Simulation summary

Q: What does a mean-field microkinetic model on optB88-vdW//rev-vdW-DF2 (worse than guessing on published processes) give for PtSi deposition on the Si-terminated (011) face of PtSi (indexed with b < a < c) by thermal ALD with successive exposures to Pt(PF3)4 and Si2H6 (doses: 10 Pa for 2 s then 100 Pa for 10 s, with 5 s purges) (remark: this model missed its lab check; growth from the precursor alone may be false; its growth probably isn't truly self-limited; saturation is unsure, as dense layers rebuild the surface; no growth of PtSi; that may be false, as this functional puts deposition too far uphill)?
A: The net GPC (Pt, 100 °C) is 0.00 atoms/nm² and the net GPC (Si, 100 °C) is 0.00 atoms/nm².